{"compound": "AlN", "system": "Zr–Hf defect pair (Zr_Al–Hf_Al), charge +1, spin 1/2, about C1 symmetry, nucleus: Al with 4 N at 1.86 to 1.90 Å, 5.4 Å from the atom with the most spin", "method": "HSE06 hybrid DFT", "remark": "the isotropic part lacks core polarization", "smallest-magnitude principal value of the ²⁷Al hyperfine tensor [MHz]": 14.9, "²⁷Al principal hyperfine constant Aii (middle in magnitude) [MHz]": 15.2, "²⁷Al principal hyperfine constant Aii (largest in magnitude) [MHz]": 17.5}
{"compound": "HfZrO4", "space_group": "Pc", "system": "Al on Zr's site next to Ta on Hf's site, polar orthorhombic phase, Hf and Zr in alternate (001) planes, charge -1, spin 1/2, about C1 symmetry, nucleus: Al with 5 O at 1.82 to 2.06 Å, part of the defect, 3.86 Å from the atom with the most spin", "method": "HSE06 hybrid DFT", "remark": "the isotropic part lacks core polarization", "smallest-magnitude principal value of the ²⁷Al hyperfine tensor [MHz]": -0.26, "²⁷Al principal hyperfine constant Aii (middle in magnitude) [MHz]": -0.30, "²⁷Al principal hyperfine constant Aii (largest in magnitude) [MHz]": 0.68}